{"compound": "molybdenum (Mo)", "space_group": "Im3̄m, no. 229", "system": "substitutional Pt (Mo site) at the mixed-character 1/2⟨111⟩ dislocation with 71° between line and Burgers vector, Burgers vector 1/2⟨111⟩, line along ⟨111⟩, glide plane (110), one defect per 8.1 Å of line", "method": "RPBE on PBEsol geometries", "remark": "the same calculation in r2SCAN missed its lab check in other metals", "defect–dislocation binding energy, positive for attraction [eV]": 0.86}
{"compound": "Si", "space_group": "Fd-3m", "system": "interstitial La at the Frank partial of interstitial type, Burgers vector 1/3⟨111⟩, line along ⟨110⟩, fault plane (111), core structure: 5/7 ring, with every atom fourfold, one defect per 15.4 Å of line", "method": "dielectric-dependent r2SCAN hybrid on r2SCAN geometries", "remark": "the same calculation in r2SCAN missed its lab check", "binding energy to the dislocation in charge state +1 (positive = attractive) [eV]": 3.80}